{"compound": "tetragonal MoCrAl(110) surface", "space_group": "I4mm", "system": "8.7 Å thick", "method": "PBEsol", "remark": "doubtful", "surface energy γ [J m-2]": 2.41}
{"compound": "orthorhombic Cu3Al(100) surface", "space_group": "Pmmn", "system": "6.4 Å thick", "method": "LDA", "remark": "doubtful: it includes the strain energy of another functional's geometry", "surface energy γ [J m-2]": 1.74}
{"compound": "marcasite-type copper diselenide(010) surface", "system": "12.2 Å thick", "method": "PET-OMat-S (machine-learned potential)", "surface energy γ [J m-2]": 0.12}
{"compound": "cubic Cu3Ni(111) surface", "space_group": "Pm-3m", "system": "6.1 Å thick", "method": "WC", "remark": "doubtful: it includes the strain energy of another functional's geometry", "surface energy γ [J m-2]": 1.80}
{"compound": "monoclinic CuAl5(001) surface", "space_group": "P2/m", "system": "20.0 Å thick", "method": "PBE", "remark": "doubtful: it includes the strain energy of another functional's geometry", "surface energy γ [J m-2]": 0.76}
{"compound": "tetragonal SrPd2As2(100) surface", "space_group": "I4/mmm", "system": "6.5 Å thick", "method": "PBEsol", "surface energy γ [J m-2]": 0.92}
{"compound": "orthorhombic ScNbSi2(010) surface", "space_group": "Pmc21", "system": "15.6 Å thick", "method": "PET-OMAD-S (machine-learned potential)", "surface energy γ [J m-2]": 1.92}
{"compound": "rock-salt lutetium(III) nitride(001) surface", "system": "11.9 Å thick", "method": "PET-OMat-S+D3(BJ) (machine-learned potential)", "surface energy γ [J m-2]": 1.68}
{"compound": "ZrTa2C3", "space_group": "Immm", "system": "(010) surface, 4.6 Å film", "method": "SevenNet-0 (machine-learned potential)", "surface energy γ [J m-2]": 1.43}
{"compound": "zinc-blende indium monophosphide(110) surface", "space_group": "F-43m", "system": "8.4 Å thick", "method": "MACE-MPA-0 (machine-learned potential)", "surface energy γ [J m-2]": 0.56, "experiment": "surface energy 0.86 J/m² (single crystal, (110) face, indentation bend fracture)"}
{"compound": "monoclinic Ru2GaBi(001) surface", "space_group": "P21", "system": "5.1 Å thick", "method": "r2SCAN", "remark": "doubtful: it includes the strain energy of another functional's geometry", "surface energy γ [J m-2]": 0.66}
{"compound": "tetragonal hafnium(IV) oxide(100) surface", "system": "7.1 Å thick", "method": "r2SCAN", "surface energy γ [J m-2]": 1.23}
{"compound": "monoclinic InGaAl2P4(010) surface", "space_group": "Cm", "system": "3.9 Å thick", "method": "LAK", "remark": "doubtful: it includes the strain energy of another functional's geometry", "surface energy γ [J m-2]": 0.72}
{"compound": "beta-trisilicon tetranitride(0001) surface", "system": "4.4 Å thick", "method": "PBE+D3(BJ)", "surface energy γ [J m-2]": 3.20, "experiment": "Si3N4 (phase not stated): mean surface energy 1.8 J/m² (powder, clean, not oxidised)"}
{"compound": "LiGaTe2", "space_group": "R3m", "system": "(11-20) surface, 19.8 Å film", "method": "r2SCAN", "remark": "doubtful: it includes the strain energy of another functional's geometry", "surface energy γ [J m-2]": 0.16}
{"compound": "orthorhombic Nb2AsP(010) surface", "space_group": "Imm2", "system": "6.8 Å thick", "method": "PBE", "remark": "doubtful: it includes the strain energy of another functional's geometry", "surface energy γ [J m-2]": 2.38}
{"compound": "CuPt-ordered In2AsSb(11-20) surface", "system": "8.9 Å thick", "method": "PBEsol", "surface energy γ [J m-2]": 0.44}
{"compound": "WMoGeSi3", "space_group": "Amm2", "system": "(010) surface, 6.8 Å film", "method": "PBE", "remark": "doubtful: it includes the strain energy of another functional's geometry", "surface energy γ [J m-2]": 2.06}
{"compound": "C40 niobium disilicide(0001) surface", "space_group": "P6422", "system": "8.8 Å thick", "method": "LDA", "remark": "doubtful: it includes the strain energy of another functional's geometry", "surface energy γ [J m-2]": 2.60}
{"compound": "Cd4HgS5", "space_group": "R3m", "system": "(11-20) surface, 8.3 Å film", "method": "MACE-MPA-0 (machine-learned potential)", "surface energy γ [J m-2]": 0.28}
{"compound": "δ′-Ti2N", "space_group": "I41/amd", "system": "(100) surface, 10.3 Å film", "method": "PET-MAD-S 1.6 (machine-learned potential)", "surface energy γ [J m-2]": 2.14}
{"compound": "rock-salt zinc monoxide(001) surface", "system": "8.5 Å thick", "method": "PBEsol", "surface energy γ [J m-2]": 0.75}
{"compound": "LiCdSn", "space_group": "P63/mmc", "system": "(11-20) surface, 4.8 Å film", "method": "PET-MAD-S 1.6 (machine-learned potential)", "surface energy γ [J m-2]": 0.53}
{"compound": "orthorhombic hafnium(IV) silicate(100) surface", "space_group": "Pmn21", "system": "4.5 Å thick", "method": "revPBE", "remark": "doubtful: it includes the strain energy of another functional's geometry", "surface energy γ [J m-2]": 1.29}